First-principles data

When Bi2Sb4O8S (P-1) is calculated with DFT-LDA (remark: doubtful: the cell and its end members may not have kept one structure), the energy of mixing from Bi6O8S and Sb6O8S in the R-3 structure is 1.374 meV/atom.